Within r2SCAN+rVV10, GST-124 (R3m) is found to have a formation energy of -0.1 eV/atom. Experiment gives GeSb2Te4 (phase not stated) a formation enthalpy of -92 kJ/mol.

sulphotsumoite (Bi₃Te₂S) was studied in r2SCAN+rVV10, where its formation energy equals -0.2 eV/atom.

Within r²SCAN, NbTiO₄ (Cm) is found to have a formation energy of -3.0 eV/atom.

Within r²SCAN, niobia (C2) is found to have a formation energy of -2.5 eV/atom. Experimentally, Nb2O5 (phase not stated) has a formation enthalpy of -1900 kJ/mol, or -2.813 eV/atom (298 K).

Within r²SCAN, a random alloy of Al0.733Ru0.267P (F-43m) is found to have a formation energy of -0.5 eV/atom.

Within r2SCAN+rVV10, a disordered solid solution of CdGe₀.₇₅Si₀.₂₅As₂ (I4̄2d) is found to have a formation energy of -0.1 eV/atom.

A random alloy of CuSc0.5Ga0.5O2 (R-3m) was studied in r²SCAN, where its formation energy equals -2.0 eV/atom.

Within r²SCAN, a disordered solid solution of Cu₂Cd₀.₅Zn₀.₅GeSe₄ (I4̄2m) is found to have a formation energy of -0.4 eV/atom.